compound  symmetry  theory  result
PrCe₂Na₃S₆  C2/m  DFT (r2SCAN)  Ce site magnetic moment without the 4f moments on Pr 0.99 Bohr magnetons
monoclinic CePrBr$_5$  P2$_1$/m, no. 11  r²SCAN+rVV10  Ce site magnetic moment without the 4f moments on Pr 1.26 Bohr magnetons; site moments without the 4f moments of Pr (Pr) 0.14 μB